Calculated properties

At the hybrid DFT (HSE06) level, polar orthorhombic (Pca21) Hf0.5Zr0.5O2 with V on 12.5% of the cation sites and N on 6.25% of the anion sites (fully relaxed, single Hf14Zr14V4O60N4 SQS) (remark: not checked against measurements; the polar phase is strongly distorted) shows a mean optical dielectric constant of 4.77.
At the DFT (r2SCAN) level, brittle cleavage along a (111) sheet of As solutes occupying Si lattice sites in Si (Fd-3m, No. 227) (1.95 As atoms/nm² (1 per 4 primitive surface cells), charge-neutral supercell, cleaved between atomic layers 2.36 Å apart) (remark: on a k-mesh that may miss the band edges) shows a computed Eg (rigid opening δ = 0.25 Å) of 0.00 eV, a computed Eg (rigid opening δ = 0.45 Å) of 0.00 eV, a computed Eg (rigid opening δ = 0.53 Å) of 0.00 eV, a computed Eg (rigid opening δ = 0.65 Å) of 0.00 eV, a computed Eg (rigid opening δ = 0.9 Å) of 0.00 eV and a computed Eg (rigid opening δ = 1.4 Å) of 0.00 eV.
At the r2SCAN+rVV10 level, polar orthorhombic (Pca21) ZrO2 with La on 12.5% of the cation sites and compensating vacancies on 3.12% of the O sites (stress-free, one quasi-random Zr28La4O62 cell) (remark: the polar phase is strongly distorted) shows a unit-cell volume per cation site of 35.21 Å³ and a d_polar, anion average, referenced to fluorite sites of 0.179 Å.
At the r2SCAN + T-matrix and Boltzmann transport level, carbon at the oxygen position in monoclinic Ga2O3 (three-coordinate oxygen site adjoining two Ga-centered tetrahedra, defect charge +4, carbon displaced on relaxation, akin to a vacancy-interstitial complex, scattering by free carriers excluded, 1 × 10^20 defects per cm³) (remark: this method missed its lab check on dopants that give free carriers; the defect's scattering is probably a little low; the longest shear waves are probably too slow; rough, as a distortion around the defect is nearly unstable) shows an average defect scattering rate of 1 THz phonons from the force-constant difference alone of 12 ns⁻¹.
According to DFT-PBEsol, BaTiO3 perovskite (2 Ga_Ti + 1 O vacancy per 8 f.u.) (most favorable arrangement found, cell and ions relaxed, space group P4mm, referred to pseudo-cubic axes a ≤ b ≤ c) (remark: not checked against measurements) has a lattice parameter along the a axis of 3.940 Å, a b-axis lattice constant of 3.940 Å, a unit-cell dimension c of 4.076 Å, a unit-cell volume per formula unit (V/Z) of 63.29 Å³ and a mean interoctahedral B–X–B bond angle of 173.4 °.
At the rev-vdW-DF2 level, SiHF3(a) → SiHF2(a) + F(a) on the Ir(211) facet (remark: this method missed its lab check; it probably has a faster way to split; DFT didn't follow the whole path) shows an activation energy from the adsorbed reactant of 0.77 eV and an energy of the activated complex relative to the reactant in the gas phase of 0.51 eV.
According to r2SCAN+rVV10, the reaction MoCl5 → MoCl4* + Cl* at a full inhibitor layer of butylamine (bound by BuNH2 → C4H10N* + ½ H2; 5.9 per nm²), less one molecule per cell, on pristine Mo(110) (1.54 nm² supercell) has a shorter forming-or-breaking Mo-Cl distance at the TS of 3.23 Å, a reacting Mo-Cl distance at the transition state (longer of two) of 3.48 Å and a saddle-point distance dTS between the reacting Mo atoms of 2.94 Å.
According to r2SCAN+rVV10, the reaction SiH4 → SiH3* + H* on pristine Ru(0001) (1.01 nm² supercell) (remark: not checked against measurements; other bonds change too) has an energy change of reaction from isolated reactants to adsorbed products of -3.45 eV.